DFT results

r²SCAN predicts that tetragonal Pd6ZrSc [No. 123] has a ⟨ε_2^inter⟩ (800–2500 nm) of 5.1.

r²SCAN gives Zr6OS [R-3] a ⟨ε_2^inter⟩ (800–2500 nm) of 34.

r²SCAN gives tetragonal Rh2MnMgC [No. 123] a ⟨ε_2^inter⟩ (800–2500 nm) of 23.

r²SCAN gives orthorhombic NiGd3Si2 [No. 62] a ⟨ε_2^inter⟩ (800–2500 nm) of 24.